Within MS0, CdLa2Si [Fm-3m] is found to have a formation energy of -0.38 eV/atom. MgLiKSe2 [I-4m2] was studied in r²SCAN (remark: doubtful: two programs disagree under PBEsol), where its average lattice thermal conductivity at 300 K equals 1.625 W/mK, its lattice thermal conductivity κ_⊥ (normal to c) at 300 K equals 2.090 W/mK and its average lattice thermal conductivity of the isotopically pure crystal at 300 K equals 1.673 W/mK.